| Compound | Space group | Functional | Lattice parameter a [Å] | b-axis lattice constant [Å] | Lattice parameter c [Å] | Density ρ [g cm⁻³] | Mean NN distance [Å] | Conventional unit cell angle β [degrees] |
|---|---|---|---|---|---|---|---|---|
| MgCdZn2O4 | Pm | DFT-PBE | 4.735 | 3.344 | 6.747 | 5.152 | 2.024 | 90.03 |